DFT results

Al3Zr (I4/mmm), free-standing 1.94 nm thick (001) film, D023 structure, 13 atomic layers, both faces Al-terminated and cut 2.14 Å above the next Al/Zr layer | r²SCAN (remark: not checked against measurements) | excess energy with respect to bulk at 0 K with metallic aluminum as the reference for surplus atoms 0.158 eV atom⁻¹ | nominal-area surface energy γ (0 K, excess atoms at the chemical potential of bulk Al metal) 1.42 J/m²
outward diffusion of S at the Nb(110) surface, 1.6 S atoms/nm², from its most stable site up to 2.15 Å deep to that on the surface | BEEF-vdW on rescaled rev-vdW-DF2 geometries (remark: not checked against measurements; a host atom moved far off its site) | zero-point-exclusive overall barrier height 0.23 eV